Computed values

- SiH4 adsorbed on bare α-Al2O3(0001), coverage 0.73 per nm², intact: RPBE-D3//r2SCAN+rVV10 (remark: not checked against measurements; at best metastable, as a reacted form is lower in r2SCAN+rVV10) E$_{slab}$+ads − E$_{slab}$ − E$_{ads}$,free -0.49 eV
- AlMe2Cl adsorbed on amorphous HfO2 with 6.7 F per nm², associative (non-dissociative) adsorption at 0.84 nm⁻²: HSE06-D3//r2SCAN+rVV10 (remark: not checked against measurements; one small patch, and a learned potential made the glass; counts from the monomer, though the vapour can be largely dimers; the surface is metastable, as it has a lower form) E$_{slab}$+ads − E$_{slab}$ − E$_{ads}$,free -2.16 eV
- MoCp(CO)2(NO) adsorbed on Mo(110) precovered with 1.1 (Cp) per nm², lateral cell area: 1.75 nm²: rev-vdW-DF2 (remark: this method missed its lab check on clean surfaces; it may split as it lands) chemisorption or physisorption energy (negative if bound) -6.23 eV
- SiH$_3$(NiPr$_2$) adsorbed on Si(100)-(2×1) with one OH and one H per dimer, all OH on the same side of the row, associative (non-dissociative) adsorption at 0.85 nm⁻²: HSE06-D3//r2SCAN+rVV10 (remark: not checked against measurements) E$_{slab}$+ads − E$_{slab}$ − E$_{ads}$,free -0.72 eV
- SF6 adsorbed on α-quartz SiO2(0001) with 9.7 geminal silanols per nm², coverage 0.70 per nm², intact: rev-vdW-DF2//r2SCAN+rVV10 (remark: the same calculation in r2SCAN+rVV10 missed its lab check) E$_{slab}$+ads − E$_{slab}$ − E$_{ads}$,free -0.19 eV
- Ru(EtCp)2 adsorbed on Ru(10-15): RPBE//rev-vdW-DF2 (remark: the same calculation in rev-vdW-DF2 missed its lab check) chemisorption or physisorption energy (negative if bound) 0.29 eV, formation energy E$_f$ with respect to solid ruthenium and gaseous CH$_4$ and H$_2$ 16.29 eV
- benzotriazole adsorbed on β-Si3N4(0001) with 6.0 NH2 and 6.0 NH per nm², associative (non-dissociative) adsorption at 0.67 nm⁻²: rev-vdW-DF2//r2SCAN+rVV10 (remark: not checked against measurements) E$_{slab}$+ads − E$_{slab}$ − E$_{ads}$,free -0.72 eV
- C$_2$H$_6$ on fluorinated monoclinic ZrO$_2$($\bar{1}$11) with 18.0 F/nm², associative (non-dissociative) adsorption at 0.75 nm⁻²: r2SCAN+rVV10 (remark: not checked against measurements; the surface is metastable, as it has a lower form) E$_{slab}$+ads − E$_{slab}$ − E$_{ads}$,free -0.27 eV
- CH$_3$CHCHC(CH$_3$)O on Al/Ni-terminated NiAl(110): rev-vdW-DF2 (remark: this method missed its lab check) chemisorption or physisorption energy (negative if bound) -1.34 eV, ΔE$_f$ (vs. CH$_4$(g), H$_2$O(g), H$_2$(g)) 4.06 eV
- HCl adsorbed on Ge(110), with one H on each top Ge atom, coverage 0.74 per nm², intact: rev-vdW-DF2//r2SCAN+rVV10 (remark: not checked against measurements) E$_{slab}$+ads − E$_{slab}$ − E$_{ads}$,free -0.15 eV
- ZnEt2 adsorbed on TiN(111), with a full layer of O in the places of the next N, and H on one O in three, associative (non-dissociative) adsorption at 0.62 nm⁻²: vdW-DF2 (remark: not checked against measurements; an idealized termination) E$_{slab}$+ads − E$_{slab}$ − E$_{ads}$,free -0.56 eV